DFT results

We ran PET-MAD-S 1.6 (machine-learned potential) on Ca₂Cu₄Se₃S (space group Cm, no. 8) and found that its enthalpy of formation is -1.01 eV per atom.